Computed values

transition-state theory on HSE06-D3(BJ)//r2SCAN+rVV10 predicts that the reaction O-H* + HfCp(NMe2)3 → O-Hf(C5H5)(NMe2)2* + HNMe2 (HfCp(NMe2)3 = (cyclopentadienyl)tris(dimethylamido)hafnium) at a full inhibitor layer of pivalic acid (bound by tBuCOOH + OH* → C5H9O2* + H2O; 2.8 per nm²) on a-SiO2 (4.1 OH/nm²) (1.45 nm² cell, gas at 10 Pa) (remark: not checked against measurements; a spectator ligand has slipped on or left its metal; one patch of a glass that a learned potential made; the slab has a lower form; with estimated vibrations) has a log10 of the net turnover frequency in s⁻¹ at 150 °C, neglecting competing reactions of -15.2, a log10 of the net turnover frequency in s⁻¹ at 250 °C, neglecting competing reactions of -13.5 and a log10 of the net turnover frequency in s⁻¹ at 350 °C, neglecting competing reactions of -12.3.

transition-state theory on optB88-vdW//r2SCAN+rVV10 gives the reaction Hf(NMe2)4 → Hf(NMe2)3* + NMe2* (Hf(NMe2)4 = tetrakis(dimethylamido)hafnium) at a full inhibitor layer of hexanethiol (bound by HexSH → C6H13S* + ½ H2; 6.1 per nm²) on clean W(110) (1.48 nm² cell, gas at 10 Pa) (remark: not checked against measurements; from a constrained structure, not a true saddle; the final products' energy is unknown; the inhibitors move aside, over an unknown barrier; with estimated vibrations) a log10 of the net turnover frequency in s⁻¹ at 150 °C, neglecting competing reactions of -157.3, a log10 of the net turnover frequency in s⁻¹ at 250 °C, neglecting competing reactions of -128.6 and a log10 of the net turnover frequency in s⁻¹ at 350 °C, neglecting competing reactions of -109.1.

transition-state theory on rev-vdW-DF2//r2SCAN+rVV10 predicts that the reaction O-H* + WF6 → O-WF5* + HF at a full inhibitor layer of acetic acid (bound by AcOH + OH* → C2H3O2* + H2O; 5.4 per nm²) on a-Al2O3 (7.2 OH/nm²) (1.11 nm² cell, gas at 10 Pa) (remark: not checked against measurements; an unconfirmed saddle; one patch of a glass that a learned potential made; the reference layer relaxed to a lower form; the slab has a lower form; with estimated vibrations) has a log10 of the net turnover frequency in s⁻¹ at 250 °C, neglecting competing reactions of -23.4, a log10 of the net turnover frequency in s⁻¹ at 400 °C, neglecting competing reactions of -18.3 and a log10 of the net turnover frequency in s⁻¹ at 550 °C, neglecting competing reactions of -15.1.

transition-state theory on ωB97M-V//r2SCAN+rVV10 gives the reaction N-[C2H6ClSi]* + HfCl4 → N-HfCl3* + [C2H6ClSi]Cl at a full inhibitor layer of dichlorodimethylsilane (bound by SiMe2Cl2 + H* → SiC2H6Cl* + HCl; 2.6 per nm²) on amorphous Si3N4 with 4.3 NH2 and 4.3 NH per nm² (1.16 nm² cell, gas at 10 Pa) (remark: not checked against measurements; a higher saddle may lie on the way; its edge-sharing tetrahedra may be unusually reactive; one patch of a glass that a learned potential made; the slab has a lower form; with estimated vibrations) a log10 of the net turnover frequency in s⁻¹ at 150 °C, neglecting competing reactions of -28.4, a log10 of the net turnover frequency in s⁻¹ at 250 °C, neglecting competing reactions of -23.4 and a log10 of the net turnover frequency in s⁻¹ at 350 °C, neglecting competing reactions of -20.1.

transition-state theory on r2SCAN+rVV10 predicts that the reaction Hf(NMe2)4 → Hf(NMe2)3* + NMe2* (Hf(NMe2)4 = tetrakis(dimethylamido)hafnium) at a full inhibitor layer of 3-hexyne (bound by hexyne → C6H9* + ½ H2; 3.2 per nm²), less one molecule per cell, on clean Ru(0001) (1.57 nm² cell, gas at 10 Pa) (remark: not checked against measurements; from a constrained structure, not a true saddle; the final products' energy is unknown; with estimated vibrations) has a log10 of the net turnover frequency in s⁻¹ at 150 °C, neglecting competing reactions of -21.1, a log10 of the net turnover frequency in s⁻¹ at 250 °C, neglecting competing reactions of -18.4 and a log10 of the net turnover frequency in s⁻¹ at 350 °C, neglecting competing reactions of -16.5.

transition-state theory on ωB97M-V//r2SCAN+rVV10 predicts that the reaction O-H* + HfCl4 → O-HfCl3* + HCl at a full inhibitor layer of HCOOH (bound by HCOOH + OH* → CHO2* + H2O; 6.7 per nm²), less one molecule per cell, on a-HfO2 (6.7 OH/nm²) (1.19 nm² cell, gas at 10 Pa) (remark: not checked against measurements; from a constrained structure, not a true saddle; one patch of a glass that a learned potential made; other bonds change too; with estimated vibrations) has a log10 of the net turnover frequency in s⁻¹ at 150 °C, neglecting competing reactions of -12.9, a log10 of the net turnover frequency in s⁻¹ at 250 °C, neglecting competing reactions of -8.9 and a log10 of the net turnover frequency in s⁻¹ at 350 °C, neglecting competing reactions of -7.6.

transition-state theory on r2SCAN+rVV10 gives the reaction Ru(EtCp)2 → C14H17Ru* + H* (by C-H scission, on the surface's metal atoms; Ru(EtCp)2 = bis(ethylcyclopentadienyl)ruthenium) at a full inhibitor layer of trimethoxy(propyl)silane (bound by Si(nPr)(OMe)3 → SiC5H13O2* + CH3O*; 1.7 per nm²), less one molecule per cell, on TiN(100) (clean surface) (1.78 nm² cell, gas at 10 Pa) (remark: not checked against measurements; a higher saddle may lie on the way; assumes that the H is carried off; from a constrained structure, not a true saddle; its electronic state is in doubt; other bonds change too; with estimated vibrations) a log10 of the net turnover frequency in s⁻¹ at 150 °C, neglecting competing reactions of -1.6, a log10 of the net turnover frequency in s⁻¹ at 250 °C, neglecting competing reactions of -1.6 and a log10 of the net turnover frequency in s⁻¹ at 350 °C, neglecting competing reactions of -1.5.

transition-state theory on rev-vdW-DF2//r2SCAN+rVV10 gives the reaction [I]* + Ru(EtCp)2 → EtCp* + [I]Ru(EtCp) (Ru(EtCp)2 = bis(ethylcyclopentadienyl)ruthenium) at a full inhibitor layer of iodoethane (bound by EtI → C2H5* + I*; 2.7 per nm²) on clean Cu(111) (1.48 nm² cell, gas at 10 Pa) (remark: not checked against measurements; no saddle was found; the products lie above the transition state; with estimated vibrations) a log10 of the net turnover frequency in s⁻¹ at 150 °C, neglecting competing reactions of -34.6, a log10 of the net turnover frequency in s⁻¹ at 250 °C, neglecting competing reactions of -27.4 and a log10 of the net turnover frequency in s⁻¹ at 350 °C, neglecting competing reactions of -22.6.